crystal & symmetry & functional & result \\
\hline
Cu3AuIn5Sn3 & Cm & r2SCAN meta-GGA & mean nearest-neighbour (NN) distance of gold for a coordination number of 8 2.846 angstrom; mean nearest-neighbour (NN) distance of copper for a coordination number of 8 2.755 angstrom \\
Ag2Au6Ga2Sb & Cm & DFT (PBEsol) & mean nearest-neighbour (NN) distance of gold for a coordination number of 8 2.850 angstrom; mean nearest-neighbour (NN) distance of silver for a coordination number of 8 2.854 angstrom \\